First-principles data

Formula & Symmetry & System & Theory & Remark & Result \\
\hline
HfZrSe4 & Pmmn & - & DFT-PBE & doubtful: the gap is so narrow that the bands may be inverted & directional harmonic mean hole mass ⟨1/mh*⟩⁻¹ 0.262 mₑ \\
TaNb3N4 & C2 & +1.5% shear, axes [100] and [001] & DFT-PBE & doubtful: the k-points may have missed a band edge, or a crossing of bands & directional harmonic mean hole mass ⟨1/mh*⟩⁻¹ 0.809 mₑ \\
In4GaAl2P7 & R3m & - & DFT-PBE & - & directional harmonic mean hole mass ⟨1/mh*⟩⁻¹ 0.241 mₑ \\
Al3PAs2 & Imm2 & - & PBEsol+D3(BJ) & - & directional harmonic mean hole mass ⟨1/mh*⟩⁻¹ 0.274 mₑ; polycrystalline shear modulus in the Voigt-Reuss-Hill approximation 41.14 GPa; E_VRH 105.2 GPa; Poisson's ratio (Voigt–Reuss–Hill average) 0.278; theoretical Vickers hardness (Hv, empirical model) 6.213 GPa \\
Y2GeSiO7 & C2/m & - & DFT-PBEsol & doubtful & directional harmonic mean hole mass ⟨1/mh*⟩⁻¹ 2.774 mₑ \\
BaCaSn2O6 & P4/mmm & on the lattice of BaPbSn2O6 & DFT-r2SCAN & doubtful & directional harmonic mean hole mass ⟨1/mh*⟩⁻¹ 1.698 mₑ \\
TiSi3O8 & R3m & -4.5% strain applied along the [1-100] axis & DFT-PBEsol & - & directional harmonic mean hole mass ⟨1/mh*⟩⁻¹ 1.401 mₑ; E_strain 13.07 meV per atom; σ (uniaxial, tension positive) -4.671 GPa \\
Ga2AlP3 & P3m1 & - & DFT-PBE & - & directional harmonic mean hole mass ⟨1/mh*⟩⁻¹ 0.293 mₑ \\